magnesium oxide (MgO), Ti on the Mg site complexed with B on the Mg site (TiMg–BMg), charge-state-specific ground-state geometry / HSE06 (remark: an unsure charge correction; not checked against measurements) / d(E$_T$ − E$_V$)/dp, +3/+2 level: -7 meV/GPa / d(E$_C$ − E$_T$)/dp, +3/+2 level: 71 meV/GPa